According to transition-state theory on rev-vdW-DF2//r2SCAN+rVV10 (no better than guessing on published processes), the initial uptake of tricarbonyl(trimethylenemethane)ruthenium after the inhibitor butylamine (100 Pa; a layer with a one-molecule gap in each cell wherever it stays) on clean TiN(100) slab versus an a-Si₃N₄ slab with mixed termination (4.3 NH₂ + 4.3 NH per nm²) (precursor pressure of 10 Pa) (remark: this method missed its lab check on sticking probabilities; first steps on ideal surfaces, not a film's selectivity; one patch of a glass that a learned potential made; the limits are for a further step that takes 1 s or no time; the slab has a lower form; this approach missed its lab check on selectivity; uptake on Si3N4 is rough; uptake on TiN(100) is rough) has a lower bound on log10 of the TiN(100):Si₃N₄ uptake-rate ratio at 150 °C of -20.4, a lower bound on log10 of the TiN(100):Si₃N₄ uptake-rate ratio at 250 °C of -16.9, a lower bound on log10 of the TiN(100):Si₃N₄ uptake-rate ratio at 350 °C of -14.5, an upper limit of log10 of the uptake rate on TiN(100) over that on Si₃N₄ at 150 °C of -15.2, an upper limit of log10 of the uptake rate on TiN(100) over that on Si₃N₄ at 250 °C of -11.4 and an upper limit of log10 of the uptake rate on TiN(100) over that on Si₃N₄ at 350 °C of -9.9.